Computed values

| crystal | symmetry | case | functional | remark | result |
|---|---|---|---|---|---|
| Cl at the Σ7 (321)[-111] symmetric tilt grain boundary in bcc Mo | - | one solute atom per 0.93 nm² | DFT (PBEsol) | the same calculation in r2SCAN missed its lab check | lowest segregation energy, referenced to a substitutional site in bulk Mo (negative values favour segregation) -1.96 eV |
| bare Ru(0001) versus amorphous Si3N4 with 4.3 NH2 and 4.3 NH per nm² | - | initial uptake of bis(ethylcyclopentadienyl)ruthenium after the inhibitor butanoic acid (100 Pa; a full layer wherever it stays), precursor at 10 Pa | transition-state theory on r2SCAN+rVV10 (no better than guessing on published processes) | this method missed its lab check on sticking probabilities; first steps on ideal surfaces, not a film's selectivity; one patch of a glass that a learned potential made; the slab has a lower form; this approach missed its lab check on selectivity; uptake on Ru(0001) is rough; uptake on Si3N4 may be too low | log10 of the uptake rate ratio of Ru(0001) to Si₃N₄ at 150 °C 22.2; log10 of the uptake rate ratio of Ru(0001) to Si₃N₄ at 250 °C 17.9 |
| Cl adatom on Al-terminated Al₃Ta(110) | - | - | RPBE//rev-vdW-DF2 | the same calculation in rev-vdW-DF2 missed its lab check | ΔE_ads (negative for stable adsorption) -3.54 eV; formation energy w.r.t. HCl(g) + H₂(g) -1.34 eV |
| amorphous SiO₂ after drying, with 1.4 free OH/nm² and exposed, strained Si centers | - | Si atom (bonded to O and 3 C) of intact adsorbed SiMe3(OMe), at a coverage of 0.69/nm² | HSE06 ΔSCF on r2SCAN+rVV10 geometries | not checked against measurements; one small patch, and a learned potential made the glass; the surface is metastable, as it has a lower form | core-level Si 2p3/2 binding-energy shift (relative to Si bonded to O and 3 C in gaseous SiMe3(OMe)) 1.54 eV |
| 4H-SiC | P63mc | Pd on Si's site, on the hexagonal site of Si, net spin 2 μB at charge 0 and 3 μB at charge -1 | DD-r2SCAN | such values missed their lab check | vertical PL energy, conduction band electron captured by the defect at q = 0 1.60 eV; E_abs for electron photoemission to the conduction band from q = -1 (vertical) 2.17 eV; Eem^vert (h⁺ capture, initial q = -1) 1.34 eV; E_opt (vertical), hole photoionization to the valence band from charge 0 1.91 eV |
| S solute at the Σ13 (431)/[1̄11] symmetrical tilt grain boundary of fcc Cu | - | 0.98 nm² per solute atom | r2SCAN meta-GGA | only its sign was checked against measurements | change in Griffith work of interfacial separation per solute atom (Rice-Wang, negative if embrittling), solute kept at the site where cleavage finds it -1.48 eV; areal change in separation energy caused by the solute, with no solute rearrangement to other sites on the fracture surface -0.24 J m⁻² |
| (0001)-oriented Ru with a (2×2) superstructure of hcp-bound O (one O per four surface Ru atoms) | - | tricarbonyl(trimethylenemethane)ruthenium adsorbed, at a gas pressure of 10 Pa, in a 1.01 nm² simulation cell | transition-state theory on optB88-vdW//r2SCAN+rVV10 | not checked against measurements | log10(equilibrium coverage) of the molecularly adsorbed species at 250 °C, as a fraction of sites and with reactions neglected 0.0 |
| amorphous TiO₂ network | - | reaction Ti-O + NH3 → Ti-NH2 + H-O of one molecule with one Ti-O bond, attack at the Ti of one TiO6 unit, 1.92 Å bond taken as typical, leaving O shared by 3 Ti at 97° and 155° to this bond | r2SCAN+rVV10 | this method missed its lab check on reaction energies; a learned potential made the glass; other bonds change too; the search is unsure in glasses with a metal; the attacked bond doesn't fully break | ΔG_rxn (25 °C, each gas at 1 bar) 1.72 eV; ΔG_rxn (400 °C, each gas at 1 bar) 2.38 eV; ΔG_rxn (900 °C, each gas at 1 bar) 3.22 eV |